{"formula": "monoclinic AlGa4NP3Sb", "sg": "Cm, no. 8", "xc": "DFT-HSE06", "remark": "doubtful: the cell and its end members may not have kept one structure", "energy of mixing from Ga4AlP4Sb and Ga4AlN4Sb in the Imm2 structure [meV/atom]": 53.99}